a-InGaZnO₄ model prepared by cooling at 270 K/ps, O atom (neighbours Ga at 1.91 Å (which has 4 O), Zn at 1.94 Å (3 O), Zn at 2.02 Å (3 O), Zn at 2.21 Å (6 O); 3.03 Å from the defect) at an O vacancy (charge 0; the missing O was bonded to 1 In, 1 Ga and 2 Zn; nearest metals Ga at 1.5 Å, In at 1.9 Å, Zn at 2.2 Å, Zn at 2.5 Å and In at 3.5 Å) / r2SCAN with half a core hole (remark: such values missed their lab check; a learned potential made the glass) / change in oxygen K-edge X-ray absorption onset energy from that of the same atom without the defect: -0.30 eV / shift in the center of gravity of the O K-edge absorption relative to the same atom without the defect: -0.01 eV